Within r2SCAN+rVV10, Ga₂BeO₄ (#148) is found to have a calculated band gap of 3.75 eV. Pa₃TlO₈ (#164) was studied in r2SCAN+rVV10, where its E_form equals -3.45 eV atom⁻¹. Nb₃CsO₆ (#148) was studied in r2SCAN+rVV10, from the elastic constants, where its vL (polycrystal) equals 5.24 km/s, its polycrystalline shear wave velocity vs equals 2.81 km/s and its Debye temperature θD calculated from elastic constants equals 294 K. Within r2SCAN meta-GGA, Zn₂MgRb₂Si₂H₁₀ (#12) is found to have an atomic volume of 16.2 Å³ per atom. Within r2SCAN meta-GGA, the In₁₄Ge₆SeS₂₈ (100) surface (#2) (remark: perhaps lowered by a distortion) is found to have a γ_surf of 0.25 J/m2. CeNi3 (Immm) was studied in r2SCAN meta-GGA, where its E_form equals -0.27 eV atom⁻¹. Ga₃As₂P (#36) was studied in HSE06+D3, where its atomic volume equals 21.2 Å³ per atom. Within learned potential, on a structure that it relaxed and DFT didn't, the Au₃Pd₈IrSb₁₂ (112̄0) surface (#162) is found to have a ΔE_H* (MLFF energy and relaxation, not DFT-relaxed) of -0.21 eV, a ΔE_S* (MLFF energy and relaxation, not DFT-relaxed) of -0.31 eV and a ΔΔE_ads(H − S) with both relaxation and energies from a machine-learning interatomic potential and no DFT relaxation of 0.11 eV. Pt₂SbP₇F₂₄ (#160) was studied in HSE06+D3, where its E_form equals -2.35 eV atom⁻¹. Within r2SCAN meta-GGA, AlCu₄ (#87) is found to have an E_form of -0.16 eV atom⁻¹. Within r2SCAN meta-GGA, WTi₃ (#11) is found to have a bulk modulus B of 137 GPa. SnNi₄Mg (#216) was studied in r2SCAN meta-GGA, where its atomic volume equals 13.1 Å³ per atom. Within r2SCAN meta-GGA, Ga₁₂O₁₇ (#194) is found to have a crystal density of 5.31 g/cm³, a formation energy with respect to competing phases of 70 meV per atom and a cohesion energy of 4.81 eV atom⁻¹. Gd₂NH₃ (#224) was studied in r2SCAN meta-GGA, where its atomic volume equals 12.9 Å³ per atom. Within r2SCAN+rVV10, MgLi₄Si₂ (#166) is found to have a rigidity modulus of 27 GPa and an elastic modulus of 68 GPa. Within r2SCAN meta-GGA, Ti₁₁PtO₂₄ (#8) is found to have a bulk modulus B of 195 GPa.